DFT results

Calculations on monoclinic CaSn$_2$Ge$_2$O$_9$ (#5) with PBEsol+D3(BJ) (remark: doubtful: it includes the strain energy of another functional's geometry) yield an energy of mixing from CaGe4O9 and CaSn4O9 in the C2 structure of 36.36 meV/atom.